Simulation summary

Compound  Space group  Case  Method  Remark  Result
silver titanium tungsten oxide (Ag2TiWO6)  R3  -  CHGNet 0.3.0+D3(BJ) (machine-learned potential)  -  VRH shear modulus G 8.93 GPa; Young's modulus E in the Hill approximation 25.92 GPa; elastic constant C11 150.4 GPa; elastic constant C12 96.73 GPa; elastic constant C13 63.87 GPa; elastic constant C33 89.04 GPa
TiRu4Al3  Cmcm  -  MACE-MPA-0 (machine-learned potential)  -  VRH shear modulus G 114.5 GPa; Young's modulus E in the Hill approximation 287.0 GPa; max. Γ phonon freq. (computed cell) 322.1 cm⁻¹; total energy with respect to the I4/mmm-ordered phase 12.95 meV per atom; νH 0.253; aggregate compressional wave velocity VP 6.602 km/s
Al7As6GaP2  Pm  ε_biax = -1% in the (100) plane  hybrid DFT (HSE06)  -  calculated E_gap 2.02 eV
Rh-Ag-Ir compound RhAgIr6  P4/mmm  -  DFT (r2SCAN)  -  electronic density of states near the Fermi level (within about 0.2 eV) 1.218 states/eV per atom; VRH shear modulus G 154.1 GPa; Young's modulus E in the Hill approximation 397.7 GPa; elastic constant C11 491.6 GPa; elastic constant C12 225.6 GPa; elastic constant C13 235.3 GPa
Ta-W-Mo compound Ta4W2Mo3  P-3m1  -  DFT (r2SCAN)  -  atomic volume 16.7 Å³/atom
magnesium strontium uranium oxide (Mg2SrUO6)  R-3  -  DFT (PBEsol)  -  atomic volume 13.8 Å³/atom
Nb-Co-Al compound Nb2CoAl4  Cm  spin-restricted  DFT (r2SCAN)  -  atomic volume 15.2 Å³/atom
yttrium iron carbide (Y2FeC)  Immm  ε_biax = -1% in the (001) plane  DFT (PBEsol)  -  calculated E_gap 0.00 eV
strontium calcium molybdenum nitride (SrCa2MoN4)  Pmn21  under 2 GPa  DD-r2SCANH  -  calculated Eg (direct) 4.326 eV
strontium scandium oxide (Sr2Sc2O5)  P4/mmm  ε_biax = -1.5% in the (100) plane  MACE-MPA-0+D3(BJ) (machine-learned potential)  -  E_strained − E_unstrained 1.789 meV per atom; ⟨σ∥⟩ (tension positive) -1.542 GPa
Kr  Fm-3m  under 4 GPa  r2SCAN+D3(BJ)  doubtful  mh* (harmonic average over directions) 1.144 m_0
magnesium zirconium oxide (MgZrO3)  P4mm  cell parameters taken from MgTiO3  DFT (r2SCAN)  -  electron effective mass 0.43 m_0
indium selenide (In2Se)  Fmm2  -  DFT (PBEsol)  -  atomic volume 26.5 Å³/atom
PuO2  I41/amd  -  SCAN+rVV10  doubtful  electronic density of states near the Fermi level (within about 0.2 eV) 0.849 states/eV per atom; spin polarization P close to the Fermi level 100 %
Hg4Se2Te3Zn  C2/m  -  PBEsol+D3  -  electronic density of states near the Fermi level (within about 0.2 eV) 0.481 states/eV per atom
PtAg  Pmmn  -  PET-OMAD-S (machine-learned potential)  -  atomic volume 15.8 Å³/atom